Calculated properties

CsMgAuS2 (space group Cmme) was studied in PBEsol (remark: doubtful), where its hole effective mass (harmonic mean over directions) equals 0.437 m_e.
MgPbSSe (space group P$\bar{6}$m2, No. 187) was studied in r2SCAN+rVV10, where its hole effective mass (harmonic mean over directions) equals 0.343 m_e.
Within r2SCAN+D4, H$_5$NCl$_2$ (space group Imm2, No. 44) (remark: doubtful) is found to have a hole effective mass (harmonic mean over directions) of 4.013 m_e.
Au$_2$Al$_2$SSe$_3$ (space group C2, No. 5) was studied in TASK, where its hole effective mass (harmonic mean over directions) equals 1.189 m_e.
Pb$_2$P$_2$Te$_5$ (space group P$\bar{3}$m1, No. 164) was studied in sX-LDA (remark: doubtful: the gap is so narrow that the bands may be inverted), where its hole effective mass (harmonic mean over directions) equals 0.122 m_e.
In$_2$S$_2$Te (space group I4$_1$md, No. 109) was studied in PBEsol (remark: doubtful), where its hole effective mass (harmonic mean over directions) equals 2.150 m_e.
LiCdSeCl (space group R3m, No. 160) was studied in HSE06 (remark: doubtful), where its hole effective mass (harmonic mean over directions) equals 0.398 m_e.
Within r2SCAN, CsIrS2 (space group R3m) is found to have a hole effective mass (harmonic mean over directions) of 0.935 m_e.
FrLuO2 (space group P63/mmc) was studied in r2SCAN+D3(BJ), where its hole effective mass (harmonic mean over directions) equals 0.910 m_e.
Within r2SCAN, Y$_5$LiS$_8$ (space group I$\bar{4}$, No. 82) is found to have a hole effective mass (harmonic mean over directions) of 0.626 m_e and a highest Γ-point phonon frequency of the simulation cell of 321.6 cm^-1.
AlPS$_2$Se$_2$ (space group P1, No. 1) was studied in r2SCAN+SOC (remark: doubtful), where its hole effective mass (harmonic mean over directions) equals 0.959 m_e.
Within MS0, Cs2NaAlBr6 (space group Fm-3m) (remark: doubtful) is found to have a hole effective mass (harmonic mean over directions) of 1.381 m_e.
Within PBEsol+D3, K$_2$NaSbO$_4$ (space group I$\bar{4}$, No. 82) (remark: doubtful) is found to have a hole effective mass (harmonic mean over directions) of 6.808 m_e.
Ag$_2$AsPN$_4$ (space group I$\bar{4}$, No. 82) was studied in LDA (remark: doubtful), where its hole effective mass (harmonic mean over directions) equals 1.542 m_e.
Within PBEsol+U, NaCu$_2$PSe$_2$S$_2$ (space group Fmm2, No. 42) is found to have a hole effective mass (harmonic mean over directions) of 0.670 m_e.
InGa$_5$BN$_7$ (space group R3m, No. 160) was studied in r2SCAN, where its hole effective mass (harmonic mean over directions) equals 0.611 m_e.
Within LDA, NaZnCl$_3$ (space group R$\bar{3}$, No. 148) (remark: doubtful) is found to have a hole effective mass (harmonic mean over directions) of 1.542 m_e.
Within r2SCAN, KScIn$_2$Br$_6$ (space group R3, No. 146) is found to have a hole effective mass (harmonic mean over directions) of 2.570 m_e.
Within HSE06, CdSnSTe (space group Cm) is found to have a hole effective mass (harmonic mean over directions) of 0.869 m_e.
Within r2SCAN, Cs2KLa3Te5Se (space group P1) is found to have a hole effective mass (harmonic mean over directions) of 0.578 m_e, a highest Γ-point phonon frequency of the simulation cell of 147.3 cm^-1 and an excess enthalpy over a mechanical mixture of C2/m Cs$_2$KLa$_3$Te$_6$ and C2/m Cs$_2$KLa$_3$Se$_6$ of 4.334 meV atom⁻¹.
Within r2SCAN, InAlPSb (space group P$\bar{4}$m2, No. 115) is found to have a hole effective mass (harmonic mean over directions) of 0.169 m_e, a VRH shear modulus G of 32.98 GPa, an E$_{VRH}$ of 83.95 GPa, an elastic stiffness coefficient c$_{11}$ of 113.5 GPa and an elastic stiffness coefficient c$_{12}$ of 25.59 GPa.
Within PBEsol, CsLiZnSe2 (space group I-4m2) is found to have a hole effective mass (harmonic mean over directions) of 0.528 m_e, a VRH shear modulus G of 19.35 GPa, an E$_{VRH}$ of 47.40 GPa, an elastic stiffness coefficient c$_{11}$ of 65.11 GPa and an elastic stiffness coefficient c$_{12}$ of 10.54 GPa.
SnHg$_3$ZnTe$_5$ (space group R3m, No. 160) was studied in SOGGA11, where its hole effective mass (harmonic mean over directions) equals 0.760 m_e.
Mg2PbHgTe4 (space group P3m1) was studied in LDA (remark: doubtful), where its hole effective mass (harmonic mean over directions) equals 0.727 m_e.
FrNa$_2$AsTe$_4$ (space group I$\bar{4}$2m, No. 121) was studied in TASK, where its hole effective mass (harmonic mean over directions) equals 1.402 m_e.
Within mBJ, In$_4$AlP$_5$ (space group Imm2, No. 44) is found to have a hole effective mass (harmonic mean over directions) of 0.312 m_e.
Within r2SCAN, CsRb3Pt2H4 (space group Amm2) (remark: doubtful) is found to have a hole effective mass (harmonic mean over directions) of 0.994 m_e.
Within mBJ, K$_2$RbSc$_3$Te$_6$ (space group Cm, No. 8) (remark: doubtful) is found to have a hole effective mass (harmonic mean over directions) of 0.425 m_e.
Cs2PbZn2S4 (space group C2/m) was studied in BLYP, where its hole effective mass (harmonic mean over directions) equals 1.206 m_e.
Within rSCAN, VMnAl$_2$ (space group F$\bar{4}$3m, No. 216) is found to have a hole effective mass (harmonic mean over directions) of 0.537 m_e.
In$_2$AlGaS$_4$ (space group P1, No. 1) was studied in PBEsol, where its hole effective mass (harmonic mean over directions) equals 0.304 m_e, its VRH shear modulus G equals 14.44 GPa, its E$_{VRH}$ equals 35.82 GPa, its isotropic Poisson ratio (VRH) equals 0.240 and its polycrystalline longitudinal elastic wave velocity v$_l$ equals 3.252 km s⁻¹.
Cu$_2$ZnCl$_4$ (space group P$\bar{4}$2m, No. 111) was studied in GFN1-xTB (tight binding) (remark: doubtful), where its hole effective mass (harmonic mean over directions) equals 5.535 m_e.